Calculated properties

Sr2AuO2Br (R-3m) by r2SCAN+D3(BJ) -> lowest optical phonon at the zone centre (negative if imaginary) 54.56 cm⁻¹, mean electronic relative permittivity 3.697, long-wavelength refractive index (mean over directions) 1.923, birefringence (extraordinary less ordinary index) -0.002
Pd₅SnAs (P4/mmm, tetragonal) by PET-MAD-S 1.6 (machine-learned potential) -> lowest optical phonon at the zone centre (negative if imaginary) 80.22 cm⁻¹